At the r2SCAN meta-GGA level, an O atom (bonded to 2 In and 2 Zn at 1.90 to 2.23 Å) in amorphous InGaZnO4 (cooled at 270 K/ps) (defect-free, quenched sample 7) (remark: such values missed their lab check; a learned potential made the glass) shows a C_Q (e²qQ/h) of ¹⁷O of 2.59 MHz and a quadrupole asymmetry parameter η of 0.55.